DFT results

| formula | symmetry | case | functional | remark | result |
|---|---|---|---|---|---|
| HfSnS2Se2 | No. 156 | -4.5% equibiaxial strain in (0001), other strain components zero | PBE+D3(BJ) | - | avg. NN distance rNN 2.566 Å; shortest center-to-vertex distance in the Se coordination polyhedron 2.645 Å; longest Se bond length in the first coordination shell 2.645 Å |
| CaMgCo2Al8 | Cmmm | +2% biaxial strain in the (001) plane, other dimensions held | PBE | - | avg. NN distance rNN 2.552 Å; shortest center-to-vertex distance in the Co coordination polyhedron 2.316 Å; longest Co bond length in the first coordination shell 2.549 Å |
| Nd2PtO4 | No. 65 | same cell size and shape as Nd2NiO4 | PBEsol | - | avg. NN distance rNN 1.990 Å; mean distance d_avg of the 4 nearest atoms from the Pt site 1.875 Å |
| VSSe | No. 156 | +1.6% equibiaxial strain in (0001), other strain components zero | PBE+D3(BJ) | - | avg. NN distance rNN 2.407 Å; shortest center-to-vertex distance in the S coordination polyhedron 2.341 Å; longest S bond length in the first coordination shell 2.365 Å |
| SrMnCoAs2 | No. 119 | +1.6% equibiaxial strain in (001), other strain components zero | PBEsol | doubtful | avg. NN distance rNN 2.526 Å; shortest center-to-vertex distance in the As coordination polyhedron 2.339 Å; longest As bond length in the first coordination shell 2.339 Å |
| SnSi3C4 | P3m1 | +3% biaxial strain in the (0001) plane, other dimensions held | PBEsol | - | avg. NN distance rNN 1.927 Å; shortest center-to-vertex distance in the Sn coordination polyhedron 2.091 Å; longest Sn bond length in the first coordination shell 2.215 Å |
| MnFe2Ni3 | No. 10 | +3% equibiaxial strain in (001), other strain components zero | PBE | - | avg. NN distance rNN 2.509 Å; shortest center-to-vertex distance in the Fe coordination polyhedron 2.448 Å; longest Fe bond length in the first coordination shell 2.668 Å |
| Ti2Ni | No. 227 | under uniaxial strain of +2.4% in the [001] direction, other dimensions fixed | PBEsol | - | avg. NN distance rNN 2.519 Å; shortest center-to-vertex distance in the Ti coordination polyhedron 2.461 Å; longest Ti bond length in the first coordination shell 3.022 Å |
| VN | No. 186 | same cell size and shape as MoN | PBEsol | - | avg. NN distance rNN 2.127 Å; mean distance d_avg of the 6 nearest atoms from the V site 2.161 Å |
| VNiP | F-43m | +2.4% shear strain between [001] and [110] | PBEsol | - | avg. NN distance rNN 2.315 Å; shortest center-to-vertex distance in the Ni coordination polyhedron 2.310 Å; longest Ni bond length in the first coordination shell 2.348 Å |
| Mg2TiSnO6 | R3 | on the lattice of Mg2SnSiO6 | PBE | - | avg. NN distance rNN 1.945 Å; mean distance d_avg of the 6 nearest atoms from the Ti site 1.974 Å |
| orthorhombic RuB2 | - | under uniaxial strain of -2.4% in the [100] direction, other dimensions fixed | PBEsol | - | avg. NN distance rNN 1.912 Å; shortest center-to-vertex distance in the B coordination polyhedron 1.791 Å; longest B bond length in the first coordination shell 1.854 Å |
| CsLiAu2Cl6 | No. 119 | external pressure of 4.5 GPa | r2SCAN | doubtful | avg. NN distance rNN 2.594 Å |
| TiSi2O6 | No. 21 | +1.5% equibiaxial strain in (001), other strain components zero | PBEsol | - | avg. NN distance rNN 1.654 Å; shortest center-to-vertex distance in the Ti coordination polyhedron 1.814 Å; longest Ti bond length in the first coordination shell 1.814 Å |
| CaPbHfTiO6 | No. 82 | +2% equibiaxial strain in (110), other strain components zero | PBE | - | avg. NN distance rNN 2.086 Å; shortest center-to-vertex distance in the O coordination polyhedron 1.928 Å; longest O bond length in the first coordination shell 2.217 Å |
| ScZnAlO4 | No. 160 | +2% equibiaxial strain in (0001), other strain components zero | PBEsol | - | avg. NN distance rNN 1.944 Å; shortest center-to-vertex distance in the O coordination polyhedron 1.876 Å; longest O bond length in the first coordination shell 2.154 Å |